cubic Be4 S1 Te3 (space group No. 215) by AM05 (remark: doubtful: it includes the strain energy of another functional's geometry) => energy of mixing from BeTe and BeS in the F-43m structure 66.17 meV/atom